Simulation summary

Y4CSeS2 (P2/m); r²SCAN; lattice constant a 6.709 Å; lattice constant b 3.841 Å; lattice constant c 6.850 Å; β of the conventional cell 109.0 °
NiAlS2 (I-42d), (1 1 0)-oriented surface, 5.5 Å thin film; GGA-PBEsol; work function 5.3 eV
Na2PtS2 (Immm), (0 1 0)-oriented surface, 16.5 Å thin film; PET-OMat-S+D3(BJ) (machine-learned potential); surface energy 0.7 J/m²
ScPtIn2 (I4/mmm), (1 0 0)-oriented surface, 6.7 Å thin film; LDA (remark: doubtful); density of states within about 0.2 eV of the Fermi level 0.765 states/eV per atom
CaAg2GaS4 (I-42m); HSE; density of states within about 0.4 eV of the Fermi level 0.194 states/eV per atom
AgGaP2Se6 (P-31c); r2SCAN+D3(BJ); calculated smallest direct gap 0.894 eV [expt.: AgGaP2Se6 (α, orthorhombic, Pbca): band gap 2.6 eV]
strontium dialuminate (SrAl4O7) (C2/c); r2SCANh; calculated widest gap near the Fermi level 5.325 eV; calculated gap between filled and empty levels 5.325 eV [expt.: SrAl4O7 (C2/c): optical gap 5.11 eV (powder, doped with 15% Dy3+, combustion synthesis, UV absorption)]
Ca2Ru3O8 (C2/m), (110) surface, 9.9 Å film; MACE-MPA-0 (machine-learned potential); surface energy 0.9 J/m²
Cd2Zn3S5 (Cm), neutral S vacancy (site 2 of 5), 30-atom cell, from the pure elements; GGA-PBEsol; formation energy 3.3 eV
Ag5Al6 (C2/m), Ge atom occupying an Al lattice site (next to 2 Ag and 10 Al), 1/18 substitution; LDA; density of states within about 0.4 eV of the Fermi level 0.296 states/eV per atom
W2Mo3S2Se8, Al atom occupying a Mo lattice site (site 3 of 3) in a sheet, 1/6 substitution; SCAN+rVV10 (remark: doubtful); net spin moment of the cell 1 μB
LaRhCuZn (R3m), (11-20)-oriented surface, 6.4 Å thin film; HSE; work function 3.4 eV
HfTiPt2Se8 (C2), ultrathin sheet, 2 layers thick; TASK; calculated smallest direct gap 1.152 eV
Hf3ZrS5Se3 (P3m1), neutral vacancy on the S sublattice (site 5 of 5), 36 atoms/cell; mBEEF; net spin moment of the cell 1.903 μB; largest spin moment on one atom 0.409 μB
Sc5Sb4Se (Immm); r²SCAN; formation energy -1.3 eV per atom
Ti2GaC MAX phase (P63/mmc), As atom occupying a Ga lattice site, 1/8 substitution; GGA-PBEsol; lattice constant a 3.050 Å; lattice constant c 13.17 Å; mean distance from the doped site to its 12 nearest neighbours 2.906 Å; change in volume per atom -0.575 %